DFT results

r2SCAN+rVV10 gives Ta5Ge3(110) with a Ru(0001) overlayer a work of separation of 5.00 J/m², a shortest distance across of 2.42 Å and a contact potential of 1.01 eV.
HSE06+SOC gives the junction between GaSb0.9375As0.0625 and AlAs on a (110) In0.475Al0.525As substrate an electron barrier from the first layer into the second of 0.0770 eV, a hole barrier from the first layer into the second of 1.36 eV, a theoretical first layer's gap of 0.386 eV and a theoretical second layer's gap of 1.82 eV.